First-principles data

Within DFT-PBEsol, an atomically thin sheet of SnSSe (biaxial in-plane strain ε = +4.8%) is found to have a lowest zone-center optical phonon frequency (negative if imaginary) of 128.5 cm⁻¹.

monoclinic TaNbV2O10 (space group No. 6) (+1.2% biaxial strain parallel to (100)) was studied in DFT-PBEsol (remark: without LO-TO splitting), where its maximum zone-center phonon frequency (no LO-TO splitting) equals 950 cm⁻¹.

Within DFT-PBEsol, monoclinic HfNbMo2 (space group No. 10) is found to have an electronic DOS in a window of about ±0.2 eV centered on the Fermi energy of 1.055 states/eV per atom and an average vF of 4.371 10⁵ m/s.

orthorhombic HfTiSi4 (space group No. 38) (-0.5% biaxial strain parallel to (010)) was studied in PET-OMAD-S (machine-learned potential), where its V/N equals 14.8 Å3/atom.